Calculated properties

V2Mn8Ba7O10F23 (Cmmm, no. 65) by r2SCAN+U => net spin moment 0.34 μB/atom
La2Ni3RuP4 (P-4m2) by DFT (r2SCAN) => net spin moment 0.06 μB/atom
SnCrNaS4 (Pm, no. 6) by DFT (r2SCAN) => net spin moment 0.00 μB/atom
V2NaBr8 (C2/m, no. 12) by r2SCAN+U+rVV10 => net spin moment 0.27 μB/atom
UNiNaS4 (P21/m, no. 11) by DFT (r2SCAN) => net spin moment 0.00 μB/atom
Rb4(O2)3 (Fdd2) by DFT (r2SCAN) => net spin moment 0.10 μB/atom
V7Sn (I4/mmm) by DFT (r2SCAN) => net spin moment 0.09 μB/atom
MoPd6Sn (P4/mmm) by DFT (r2SCAN) => net spin moment 0.22 μB/atom
LiTcF5 (C2/c) by DFT (r2SCAN) => net spin moment 0.00 μB/atom
KMgCrTe3 (P21/m) by r2SCAN+rVV10 => net spin moment 0.50 μB/atom
InMn3Tl4F12 (Im-3m, no. 229) by r2SCAN+U => net spin moment 0.00 μB/atom
Hf4Co (I4/m) by DFT (r2SCAN) => net spin moment 0.29 μB/atom
Pd14CrSc (P4/mmm, no. 123) by DFT (r2SCAN) => net spin moment 0.00 μB/atom
Ir2CoY2 (Immm, no. 71) by DFT (r2SCAN) => net spin moment 0.00 μB/atom
Mn12Ge4N3 (P4/m, no. 83) by DFT (r2SCAN) => net spin moment 0.00 μB/atom
U3PaNa4S8 (R-3m, no. 166) by DFT (r2SCAN) => net spin moment 0.00 μB/atom
Cr2Mn3O8 (C2/m, no. 12) by r2SCAN+U => net spin moment 0.00 μB/atom
InSr3O (C2/m, no. 12) by r2SCAN+rVV10 => net spin moment 0.10 μB/atom
NaPuCl6 (Fm-3m) by r2SCAN+U => net spin moment 0.00 μB/atom
Mn2TiC (P4/nmm, no. 129) by DFT (r2SCAN) => net spin moment 0.03 μB/atom
C16H14CoN4O2S2 (P-1) by r2SCAN+rVV10 => net spin moment 0.00 μB/atom
PdCuAc2O6 (P21/c, no. 14) by r2SCAN+U => net spin moment 0.00 μB/atom
GaIrCoZr (F-43m, no. 216) by DFT (r2SCAN) => net spin moment 0.00 μB/atom
WCoMg2O6 (R3, no. 146) by r2SCAN+U => net spin moment 0.00 μB/atom
Zn2Ni3Zr (P-3m1, no. 164) by DFT (r2SCAN) => net spin moment 0.01 μB/atom
Al8Ta6O27F (P1) by DFT (r2SCAN) => net spin moment 0.02 μB/atom
Zr5Fe4Au (P4/mmm) by DFT (r2SCAN) => net spin moment 0.00 μB/atom
Fe4ZrGe6 (I-42m, no. 121) by DFT (r2SCAN) => net spin moment 0.00 μB/atom
Al3CrCa2 (P63/mmc, no. 194) by DFT (r2SCAN) => net spin moment 0.00 μB/atom
Al4Rh5V (P4/mmm, no. 123) by DFT (r2SCAN) => net spin moment 0.00 μB/atom
Na2Cu3(SeO3)4·4H2O (P21/c, no. 14) by DFT (r2SCAN) => net spin moment 0.00 μB/atom
NpMnBr6 (R-3, no. 148) by r2SCAN+U+rVV10 => net spin moment 1.00 μB/atom